DFT results

Task: estimate the HSE06 result for a sheet of NiO2 (remark: doubtful: the step to a band edge, which was taken from another method's bands, may not hold here).
Answer: VBM depth below vacuum 9.67 eV

Q: What does r²SCAN give for Ba2ZrTiO6 (space group I4mm) (on the lattice of Pb2ZrTiO6)?
A: The mean NN distance is 2.155 Å and the average nearest-neighbor distance at the 8-coordinate Ba site is 2.859 Å.

Task: estimate the PBE result for tetragonal lutetium niobium sulfide LuNbS₄ (space group I4̄m2, #119).
Answer: computed Eg 0.00 eV

Q: What does r²SCAN give for trigonal Zr₂Nb₄C₃N₃ (space group P3m1, #156)?
A: The density of electronic states g(E) within roughly 0.4 eV on either side of the Fermi level is 0.273 states/eV per atom.

Q: What does PBE give for Ga3PAs2 (space group P3m1) (on the lattice of Al3PAs2)?
A: The mean NN distance is 2.429 Å and the average nearest-neighbor distance at the 4-coordinate Ga site is 2.449 Å.

Q: What does PBE give for orthorhombic scandium strontium tantalum oxide ScSr₂TaO₆ (space group Pmm2, #25) (+0.5% axial strain in the [100] direction)?
A: The unit-cell edge length a is 4.087 Å, the b is 8.218 Å, the c-axis lattice parameter is 4.071 Å, the volumetric mass density is 6.037 g cm⁻³, the mean NN distance is 2.139 Å and the minimum first-shell distance around Ta is 1.957 Å.

Q: What does PBE+D3(BJ) give for monoclinic As₄S₃Te₃ (space group C2/m, #12)?
A: The enthalpy of formation is -0.05 eV atom⁻¹.

Task: estimate the PBE result for orthorhombic tin hafnium oxide SnHf₃O₈ (space group Cmmm, #65).
Answer: computed Eg 2.71 eV

Q: What does AM05 give for wurtzite AlSb?
A: The computed Eg is 0.98 eV.
Measurements on AlSb (F-43m) find a band gap of 1.62 eV (300 K).

Task: estimate the r²SCAN result for tetragonal gold chloride AuCl (space group I4₁/amd, #141).
Answer: computed smallest direct gap 1.896 eV

Q: What does HSE06 give for rhombohedral lanthanum scandium chromium oxide LaScCr₂O₆ (space group R3, #146) (P = 5 GPa)?
A: The magnetic moment per atom is 0.00 μB per atom.

Q: What does HSE06 give for orthorhombic lead silicide PbSi₇ (space group Amm2, #38) (remark: doubtful: the gap is so narrow that the bands may be crossed or inverted)?
A: The computed smallest direct gap is 0.410 eV.

Q: What does rev-vdW-DF2 give for trigonal B₂CSe (space group P3m1, #156) (in the B₂CS lattice)?
A: The mean NN distance is 1.715 Å and the average nearest-neighbor distance at the 3-coordinate Se site is 1.970 Å.

Q: What does r²SCAN give for cubic yttrium iron oxide YFeO₃ (space group Pm3̄m, #221)?
A: The magnetic moment per atom is 0.75 μB per atom.

Q: What does PBE give for hexagonal tantalum vanadium carbide TaV₃C₄ (space group P6̄m2, #187)?
A: The volumetric mass density is 6.941 g cm⁻³, the mean NN distance is 2.026 Å, the unit-cell edge length a is 3.550 Å, the c-axis lattice parameter is 8.370 Å and the average nearest-neighbor distance at the 5-coordinate V site is 2.058 Å.

Q: What does LAK give for FeOCl-type ZrNBr (+0.8% (001) biaxial strain)?
A: The computed smallest direct gap is 2.322 eV.

Task: estimate the MACE-MPA-0 (machine-learned potential) result for monoclinic barium strontium zirconium oxide BaSrZr₂O₆ (space group Pm, #6) (remark: without LO-TO splitting).
Answer: highest phonon wavenumber at q = 0 (without LO–TO splitting) 747 1/cm

Task: estimate the PET-OMat-S (machine-learned potential) result for tetragonal cesium lead tin chloride Cs₂PbSnCl₆ (space group P4/mmm, #123) ([110]–[001] shear strain: +1.5%).
Answer: E_strain 0.137 meV/atom and τ 0.080 GPa

Task: estimate the PBE result for MgCdZn2Te4 (space group Pm) (-2.25% biaxial strain in the (001) plane, other dimensions held).
Answer: mean NN distance 2.678 Å, minimum first-shell distance around Zn 2.644 Å and distance from zinc to the furthest atom in its first coordination sphere 2.656 Å

Task: estimate the PET-OMat-S (machine-learned potential) result for tetragonal cobalt palladium germanide CoPdGe (space group P4/nmm, #129).
Answer: enthalpy of formation -0.32 eV atom⁻¹

Q: What does r²SCAN give for tetragonal Zr₃GeO₈ (space group I4̄2m, #121)?
A: The computed Eg is 4.62 eV.

Task: estimate the SCAN result for tetragonal RuFe₂Pd intermetallic (space group P4/mmm, #123) (remark: not the ground state; doubtful: it includes the strain energy of another functional's geometry).
Answer: enthalpy of formation 0.01 eV atom⁻¹

Q: What does PBEsol give for rhombohedral Ge₇Si₃ (space group R3m, #160) (+1.6% equibiaxial strain in (101̄0), other strain components zero)?
A: The computed Eg is 0.00 eV.

Q: What does PET-OMat-S (machine-learned potential) give for orthorhombic copper silver chloride Cu₄AgCl₅ (space group Immm, #71) (remark: without LO-TO splitting)?
A: The highest phonon wavenumber at q = 0 (without LO–TO splitting) is 207 1/cm.